Computed values

When Pt on C's site in C (Fd-3m) (charge -2, spin 1, about C3v symmetry, nucleus: C with 3 C at 1.47 to 1.50 Å and 1 Pt at 1.89 Å, 1.89 Å from the atom with the most spin, mean of 3 alike) is calculated with HSE06 (remark: the ground state is unsure), the ¹³C isotropic hyperfine parameter a_iso is 12.6 MHz, the dipolar ¹³C hyperfine coupling constant T (A∥ = a_iso + 2T) is 13.4 MHz, the Voronoi atomic spin population ρ is 0.224 electrons, the s-projected spin magnetization within the atom's PAW sphere is 0.008 electrons and the net p-electron spin within the atom's projector augmented-wave sphere is 0.143 electrons. When P on Si's site next to vanadium (V, which isn't a vacancy) on Si's site in 4H-SiC (P63mc) (4H polytype, charge 0, spin 1, on the quasi-cubic site of Si and the quasi-cubic site of Si, about C1 symmetry, nucleus: C with 3 Si at 1.84 to 1.85 Å and 1 V at 2.05 Å, 2.05 Å from the atom with the most spin) is calculated with DD-PBE0 on HSE06 geometries, the ¹³C isotropic hyperfine parameter a_iso is -13.2 MHz, the dipolar ¹³C hyperfine coupling constant T (A∥ = a_iso + 2T) is 0.58 MHz and the Voronoi atomic spin population ρ is 0.003 electrons.